{"formula": "GePbS₆Sn₄", "sg": "C2/m", "xc": "r²SCAN", "average of the 6 shortest interatomic distances from the S site [Å]": 2.916}